Computed values

## an O vacancy with added Cl near the interface of monoclinic HfO2(001) on amorphous SiO2, 0.7 Å into the monoclinic HfO2 from interface 1
r²SCAN results
remark: one site in one model; not checked against measurements
energy required to remove the Cl atom to a free neutral atom at fixed defect charge 0: 2.47 eV
binding energy (positive if bound) relative to a free Cl atom (Fermi level at the CBM of monoclinic HfO2): 2.47 eV